Calculated properties

Crystal & Case & Theory & Remark & Result \\
\hline
gallium nitride & gold-on-gallium substitution, global-minimum configuration found for each charge state & DFT (r2SCAN) & not checked against measurements & transition level above valence band (0/-1) 1.19 eV; pressure coefficient of the transition level's height above the valence band (0/-1) 5 meV/GPa; pressure coefficient of the transition level's depth below the conduction band (0/-1) 31 meV/GPa \\
Cl-saturated Si(001)-(2×1) surface & reaction GeCl2(g) + Cl* → GeCl3* (insertion in a surface bond) at a surface Si atom, cell area 2.36 nm² & r2SCAN+rVV10 & not checked against measurements & activation barrier (from the adsorbed state) 0.84 eV; transition-state energy (relative to the separated reactants) 0.50 eV; reverse barrier 0.87 eV; overall barrier (largest rise from any state to a later one) 0.84 eV \\